Simulation summary

[a mean-field microkinetic model on optB88-vdW//rev-vdW-DF2 (worse than guessing on published processes)] thermal atomic layer deposition of Ir by sequential exposure of Ir(211) to (η⁵-C₅H₄Et)Ir(η⁴-1,5-C₈H₁₂) and HCOOH, doses: 10 Pa for 2 s then 100 Pa for 10 s, with 5 s purges, cod: 1,5-cyclooctadiene (remark: this model missed its lab check; every site acts as a step edge in the model; the precursor already loosens a ligand as it lands; the model has no sink for the precursor's carbon, so any that stays limits growth; self-limited growth, with solid C favoured): net Ir growth per cycle (400 °C) = 0.78 atoms/nm²